DFT results

Formula	Space group	System	Functional	Magnetic moment of Hf (in the lowest state) [μB]	Relaxation volume (in the lowest state) [Å³]	Shortest Hf-C distance (in the lowest state) [Å]
Ta2C	P-3m1	vacancy-mediated Hf diffusion, substitutional on the Ta site, paired with V_Ta	r²SCAN	0.16	0.2	2.25